According to r2SCAN ΔSCF, an O atom (neighbours Zn at 1.90 Å (which has 4 O), Zn at 2.01 Å (4 O), Zn at 2.03 Å (4 O), In at 2.29 Å (5 O); 3.36 Å from the defect) at an O vacancy (charge +2; the missing O was bonded to 2 In and 2 Zn; nearest metals In at 2.1 Å, Zn at 2.4 Å, In at 2.6 Å, Zn at 2.8 Å and Zn at 2.8 Å) in non-crystalline In–Ga–Zn oxide with [In]:[Ga]:[Zn] = 5:1:3 (remark: not checked against measurements; a learned potential made the glass; includes a lasting rearrangement of the glass; without the cell's charged background, about 0.2 eV higher per unit of positive charge) has an O 1s binding energy relative to the average for oxygen in the defect-free film of -0.27 eV.

According to DFT-PBEsol, a 4-atom Pd cluster on monolayer 1T-PtSe2 (unreacted with the surface) (remark: the same calculation in r2SCAN+rVV10 missed its lab check) has a heaped or upright minus flat-lying energy difference of 0.30 eV.

According to DFT-HSE06, oxygen interstitial near the heterointerface of an amorphous HfO2 film on amorphous Al2O3 (located 3.2 Å from interface 2 within a-HfO2, at q = +2 bonded to 1 Al + 1 Hf + 1 O, at q = -2 bonded to 1 Al + 2 Hf) (remark: one site in one model; its depth differs with its charge; this method missed its lab check; includes rebonding) has a mass-weighted distortion ΔQ (0/-2) of 23.9 amu^½ Å.

At the optB88-vdW//rev-vdW-DF2 level, RuF5 adsorbed on Ru/Si-terminated CsCl-type RuSi(110) precovered with 6.2 Cl per nm² (0.97 nm² cell) (remark: the search may have missed a lower arrangement of the layer; a rough estimate, and no saddle) shows an adlayer penetration energy, referenced to the gas-phase molecule of 0.02 eV.

According to HSE06 on r2SCAN geometries, interstitial F at the Ga core of the perfect 60° dislocation in GaAs (F-43m) (Burgers vector 1/2⟨110⟩, line along ⟨110⟩, glide plane (111), core structure: glide set, with a 5/7 ring and a single period, one defect per 16.0 Å of line) (remark: the same calculation in r2SCAN missed its lab check in Si; includes the potential of a charged line, which depends on the cell) has a segregation energy to the dislocation for charge state -1, sign chosen so that positive means attraction of 1.40 eV.

According to LDA on rescaled PBEsol geometries, the step along the [-12-10] direction, of the type produced by an offcut toward (0001), on the (10-11)-oriented surface of Co (P6_3/mmc, no. 194) (one-layer step derived from non-reconstructed vicinal (10-12), 5.5 Å terraces capped by a narrowly spaced plane pair, energetically preferred edge termination at the PBEsol level, its lowest-coordination site being Co with 7 nearest neighbors) (remark: the same calculation in r2SCAN+rVV10 missed its lab check; depends on the convention for the terraces' area, here their perpendicular projection) has a formation energy per step-edge period of 287 meV and a step energy per unit length of 118.2 meV/Å.

At the r2SCAN+rVV10 level, TiBr4 adsorbed on Si(111), with one H on each top Si atom (coverage 0.87 per nm², intact) shows a deformation energy of the surface of 0.00 eV, an adsorbate deformation energy of 0.00 eV, an interaction energy between the distorted adsorbate and distorted surface of -0.35 eV, a ΔEc,nl on adsorption (nonlocal dispersion term) of -0.28 eV, a zero-point energy change upon adsorption (ΔZPE) of 0.01 eV and a highest adsorbate harmonic frequency of 400 cm⁻¹.

At the HSE06 ΔSCF on r2SCAN+rVV10 geometries level, an N atom (in C16H41N4Nb; bonded to 2 C and Nb) of reacted Nb(NtBu)(NEt2)3 (turned into C16H41N4Nb (with H2 from the slab, on O)) on (101)-oriented α-cristobalite SiO2 with a single-silanol surface concentration of 4.9 × 10¹⁴ cm⁻² (areal coverage of 0.61 per square nanometer) (remark: not checked against measurements; other products may be lower) shows a core-level N 1s binding-energy shift (relative to N bonded to 2 C and Nb in gaseous Nb(NtBu)(NEt2)3, a mean over 3 such atoms) of 1.16 eV.

According to optB88-vdW//rev-vdW-DF2, the elementary step MoF6* + SiH3* → MoF5* + SiH3F* on Si-terminated Mo5Si3(110) (remark: the same calculation in rev-vdW-DF2 missed its lab check; a lower path, on which other bonds change too, may exist; further bonds break past the saddle) has an activation barrier from reactants adsorbed at infinite separation of 1.67 eV.

At the HSE06 on r2SCAN geometries level, an In atom (bonded to 5 O; to 6 O without the defect; 2.77 Å from the defect) at an O vacancy (charge 0; the missing O was bonded to 3 In and 1 Ga; nearest metals Ga at 1.8 Å, In at 2.0 Å, In at 2.0 Å, In at 2.8 Å and In at 3.6 Å) in In-Ga-O in the amorphous phase (In:Ga at. ratio 1:2) (remark: such values missed their lab check, which had only other elements; a learned potential made the glass) shows a ¹¹⁵In quadrupolar coupling constant C_Q of 278 MHz.

According to DFT-r2SCAN, an additional N atom in a-Ru72B28 (one cell, lowest-energy site, 5 × Ru at 1.98, 1.99, 2.02, 2.03, 2.05 Å) (remark: a most stable site has a host atom moved to another place, and a lower one may have been missed; a learned potential made the glass) has an AIM charge of N of -1.02 e, an estimated nitrogen partial volume v_N of 5.5 Å^3 and a largest shift in a host atom's position (one boron atom) of 4.69 Å.

At the r2SCAN+rVV10 level, an isolated Ru adatom at the B step of Ru(0001) (triangular microfacet) whose edge row has Ta in every third site (remark: this method missed its lab check on barriers; the program warned about an electronic state; the slab's magnetism may be an artefact; the added element's arrangement is assumed) shows an Ed on the upper terrace (hop mechanism) of 0.598 eV, an energy barrier for hops parallel to the step, at its lower edge of 0.706 eV, a step-descent barrier by hopping, from the upper step edge of 0.932 eV, a Schwoebel barrier for hopping over the step edge (descent saddle less terrace saddle) of 0.313 eV, a step-descent barrier by exchange, from the upper step edge of 0.604 eV and an ES barrier for descent by exchange, E_saddle(step) − E_saddle(terrace) of -0.015 eV.

At the ωB97M-V/SMD//B3LYP-D4 level, the second saddle point along the reaction coordinate for Si–O cleavage by HF2⁻ in water (SiO2 modeled as a Si(OSiH3)(OH)2-OSiH3 cluster) (4 further explicit waters, etchant at 1 mol/L, associative path; at this point: H transfer) shows a Wiberg bond index of the Si–O bond to the leaving group of 0.42, an intrinsic atomic orbital (IAO) charge on the Si center of 1.91 e and an IAO charge q(O) of the leaving atom of -0.92 e.

At the DFT-r2SCAN level, Fe on Ge's site in rutile GeO2 (P42/mnm) (in its lowest form at each charge) (remark: the supercell may bias an open shell's anisotropy; not checked against measurements) shows a rate of change of the formation energy with equibiaxial tensile strain in (001), charge +1, Fermi level at the top of the valence band of -2 meV/% and a slope of defect formation energy vs. tensile strain, uniaxial stress along [100], charge +1, Fermi level at the valence band edge of -1 meV/%.

At the DFT-r2SCAN level, Mn at the coincidence boundary between Ru (0001) and TiN (001) (solute on an Ru site 1.4 Å from the interface, one per 1.01 nm², 16:11 cell match, 4.3° rotation, TiN strain 3.1% and -0.2%) (remark: not checked against measurements; an idealized interface, with no sites tried inside the TiN) shows a solute binding energy relative to a substitutional site in bulk Ru, negative if bound of -0.40 eV.

According to RPBE on rescaled r2SCAN geometries, a suspended (111)-oriented film, 1.73 nm in thickness, of Al2Au (Fm-3m, no. 225) (atomic layers: 15, termination: Al on Au (both faces), unrelaxed first interlayer spacing: 0.87 Å, temperature: 300 K, current direction: [10-1]) (remark: not checked against measurements) has a ballistic conductance divided by width (Gb/W) of 13.8 G₀/nm, a ballistic Landauer conductance per cross-sectional area G/A of 0.608 ×10¹⁵ S/m², an area-normalized ballistic conductance relative to bulk of 0.871 and a fraction of bulk conductivity at the same constant scattering time of 0.689.